First-principles data

GaBAsSb (11-20) [#160], slab thickness = 7.7 Å / DFT-PBEsol / ionization potential (IP) 4.88 eV